DFT results

crystal, case, theory, remark, result
non-crystalline In-Ga oxide of metal composition In:Ga = 1:1, "O atom (bonded to 1 In and 2 Ga; 3.56 Å from the defect) at an O vacancy (charge 0; the missing O was bonded to 1 In and 2 Ga; nearest metals Ga at 1.5 Å, In at 1.6 Å, Ga at 2.6 Å, Ga at 3.3 Å and In at 3.4 Å)", r²SCAN, such values missed their lab check; a learned potential made the glass, ¹⁷O QCC (C_Q) 5.28 MHz; quadrupole asymmetry parameter η 0.66
amorphous indium gallium zinc oxide with an atomic ratio of In:Ga:Zn = 2:1:3, "O atom (bonded to 2 In, 1 Ga and 1 Zn; to 1 In, 1 Ga and 1 Zn without the defect; 3.79 Å from the defect) at an O vacancy holding one H (charge +1; as H on metal; the missing O was bonded to 1 In, 1 Ga and 1 Zn; nearest metals Zn at 1.9 Å, In at 2.2 Å, In at 3.0 Å, Zn at 3.1 Å and Zn at 3.1 Å)", r²SCAN, such values missed their lab check; a learned potential made the glass; includes a lasting rearrangement of the glass, ¹⁷O QCC (C_Q) 3.36 MHz; quadrupole asymmetry parameter η 0.39
amorphous indium gallium zinc oxide with an atomic ratio of In:Ga:Zn = 3:2:1, "O atom (bonded to 2 In and 1 Zn; to 2 In and 2 Zn without the defect; 2.53 Å from the defect) at an O vacancy holding one H (charge +1; as H on metal; the missing O was bonded to 1 In, 1 Ga and 2 Zn; nearest metals Ga at 1.9 Å, Zn at 2.3 Å, In at 2.5 Å, Zn at 2.6 Å and Ga at 3.2 Å)", r²SCAN, such values missed their lab check; a learned potential made the glass; includes a lasting rearrangement of the glass, ¹⁷O QCC (C_Q) 5.12 MHz; quadrupole asymmetry parameter η 0.34
non-crystalline Ga-Zn oxide of metal composition Ga:Zn = 2:1, "O atom (bonded to 2 Ga and 1 Zn at 1.81 to 2.09 Å), non-defective cell, melt-quench realization 3", r²SCAN, such values missed their lab check; a learned potential made the glass, ¹⁷O QCC (C_Q) 5.85 MHz; quadrupole asymmetry parameter η 0.40
amorphous In-Zn oxide (In:Zn = 1:2), "O atom (bonded to 1 In and 3 Zn at 1.95 to 2.12 Å), defect-free, quenched sample 3", HSE06 on r2SCAN geometries, such values missed their lab check; a learned potential made the glass, ¹⁷O QCC (C_Q) -2.30 MHz
amorphous Ga-Zn oxide (Ga:Zn = 1:2), "O atom (bonded to 1 Ga and 3 Zn; 3.37 Å from the defect) at an O vacancy holding one H (charge +1; as H on metal; the missing O was bonded to 2 Ga and 1 Zn; nearest metals Zn at 1.9 Å, Ga at 2.0 Å, Ga at 2.4 Å, Zn at 3.2 Å and Ga at 3.3 Å)", r²SCAN, such values missed their lab check; a learned potential made the glass, ¹⁷O QCC (C_Q) 1.99 MHz; quadrupole asymmetry parameter η 0.66
non-crystalline In-Ga oxide of metal composition In:Ga = 1:2, "O atom (bonded to 1 In and 2 Ga; 3.49 Å from the defect) at an O vacancy holding one H (charge -1; as H on metal; the missing O was bonded to 3 Ga; nearest metals Ga at 1.6 Å, In at 2.2 Å, Ga at 2.3 Å, Ga at 2.9 Å and Ga at 3.4 Å)", r²SCAN, "such values missed their lab check; a learned potential made the glass; metals trap two of the electrons, and in HSE06 such forms are almost never as stable as charge +1", ¹⁷O QCC (C_Q) 5.23 MHz; quadrupole asymmetry parameter η 0.30
amorphous indium gallium zinc oxide with an atomic ratio of In:Ga:Zn = 1:1:4, "O atom (bonded to 1 In and 2 Zn; to 2 In and 2 Zn without the defect; 1.70 Å from the defect) at interstitial H (charge +1; as a hydroxyl; nearest metals Zn at 2.4 Å, In at 2.5 Å, Zn at 2.5 Å, In at 2.6 Å and Zn at 2.7 Å)", r²SCAN, such values missed their lab check; a learned potential made the glass; includes a lasting rearrangement of the glass, ¹⁷O QCC (C_Q) 2.97 MHz; quadrupole asymmetry parameter η 0.25
amorphous Ga-Zn oxide (Ga:Zn = 1:1), "O atom (bonded to 1 Ga and 3 Zn; 3.26 Å from the defect) at interstitial H (charge +1; as a hydroxyl; nearest metals Ga at 2.4 Å, Zn at 2.4 Å, Ga at 3.0 Å, Zn at 3.1 Å and Zn at 3.5 Å)", LAK on r2SCAN geometries, "such values missed their lab check; a learned potential made the glass; the sign means little, as η is near 1", ¹⁷O QCC (C_Q) -2.50 MHz
amorphous indium gallium zinc oxide with an atomic ratio of In:Ga:Zn = 2:1:1, "O atom (bonded to 3 In and 1 Zn at 2.04 to 2.26 Å), non-defective cell, melt-quench realization 8", r²SCAN, such values missed their lab check; a learned potential made the glass, ¹⁷O QCC (C_Q) -3.54 MHz; quadrupole asymmetry parameter η 0.07
amorphous indium gallium zinc oxide with an atomic ratio of In:Ga:Zn = 1:4:1, "O atom (bonded to 3 Ga; 3.38 Å from the defect) at interstitial H (charge +1; as a hydroxyl; nearest metals Ga at 2.3 Å, Ga at 2.6 Å, In at 2.7 Å, Zn at 3.0 Å and Ga at 3.2 Å)", HSE06 on r2SCAN geometries, such values missed their lab check; a learned potential made the glass, ¹⁷O QCC (C_Q) 6.15 MHz
amorphous Ga-Zn oxide (Ga:Zn = 1:5), "O atom (bonded to 2 Ga and 1 Zn; 3.14 Å from the defect) at an O vacancy (charge +2; the missing O was bonded to 1 Ga and 3 Zn; nearest metals Ga at 2.0 Å, Zn at 2.1 Å, Zn at 2.6 Å, Zn at 2.7 Å and Ga at 3.2 Å)", LAK on r2SCAN geometries, such values missed their lab check; a learned potential made the glass, ¹⁷O QCC (C_Q) 4.44 MHz
amorphous In-Ga-Zn oxide (In:Ga:Zn = 4:1:1), "O atom (bonded to 4 In; to 3 In without the defect; 3.28 Å from the defect) at an O vacancy (charge 0; the missing O was bonded to 4 In; nearest metals In at 1.8 Å, In at 2.1 Å, In at 2.2 Å, In at 2.8 Å and In at 3.5 Å)", HSE06 on r2SCAN geometries, such values missed their lab check; a learned potential made the glass; includes a lasting rearrangement of the glass, ¹⁷O QCC (C_Q) -2.32 MHz
amorphous indium gallium zinc oxide with an atomic ratio of In:Ga:Zn = 1:3:6, "O atom (bonded to 1 In, 1 Ga and 1 Zn; 2.95 Å from the defect) at an O vacancy with one H 3.6 Å away (charge -1; as H on metal; the missing O was bonded to 4 Zn; the metals nearest to the vacant site are Zn at 1.6 Å, In at 1.6 Å, Zn at 1.9 Å, Zn at 3.3 Å and Zn at 3.5 Å)", LAK on r2SCAN geometries, "such values missed their lab check; a learned potential made the glass; metals trap two of the electrons, and in HSE06 such forms are almost never as stable as charge +1", ¹⁷O QCC (C_Q) 4.80 MHz
amorphous In-Zn oxide (In:Zn = 1:3), "O atom (bonded to 1 In and 3 Zn; 2.95 Å from the defect) at interstitial H (charge -1; as a hydroxyl; nearest metals Zn at 2.3 Å, Zn at 2.4 Å, Zn at 2.4 Å, In at 2.7 Å and Zn at 2.8 Å)", LAK on r2SCAN geometries, "such values missed their lab check; a learned potential made the glass; it may ionize in a larger cell; metals trap two of the electrons, and in HSE06 such forms are almost never as stable as charge +1; includes a lasting rearrangement of the glass; the sign means little, as η is near 1", ¹⁷O QCC (C_Q) -2.58 MHz
InGaZnO4 in a low-density amorphous state at 5.24 g/cm³, "O atom (neighbours Ga at 1.78 Å (which has 4 O), Ga at 1.89 Å (4 O), Zn at 1.93 Å (4 O); 3.51 Å from the defect) at an O vacancy with one H 4.2 Å away (charge -1; as H on metal; the missing O was bonded to 2 In and 1 Zn; the metals nearest to the vacant site are In at 1.6 Å, In at 1.8 Å, Zn at 2.2 Å, Zn at 2.6 Å and In at 3.4 Å)", LAK on r2SCAN geometries, "such values missed their lab check; a learned potential made the glass; metals trap two of the electrons, and in HSE06 such forms are almost never as stable as charge +1", ¹⁷O QCC (C_Q) 4.91 MHz; quadrupole asymmetry parameter η 0.46